Calculated properties

At the hybrid DFT (HSE06) level, AuBSe2 in I-42d shows a calculated band-gap energy of 1.6 eV.